| Compound | Symmetry | Case | Functional | Ca vacancy migration barrier [eV] |
|---|---|---|---|---|
| CaF6Ra2 | P-3 | ion: Ca, by: vacancy, directions: 1 | r²SCAN+rVV10 (on a learned potential's structures, which DFT didn't relax again where its forces were small, with any size correction from that potential's own relaxations) | 0.52 |
| Ca5Sb3F | P63/mcm | ion: Ca, by: vacancy, directions: 1 | r²SCAN (on a learned potential's structures, which DFT didn't relax again where its forces were small, with any size correction from that potential's own relaxations) | 0.72 |
| CaInLuO4 | Imma | ion: Ca, by: vacancy, directions: 1 | r²SCAN (on a learned potential's structures, which DFT didn't relax again where its forces were small, with any size correction from that potential's own relaxations) | 0.44 |
| CaCo2O4 | P21/m | ion: Ca, by: vacancy, directions: 1 | PBEsol (on a learned potential's structures, which DFT didn't relax again where its forces were small, with any size correction from that potential's own relaxations) | 0.40 |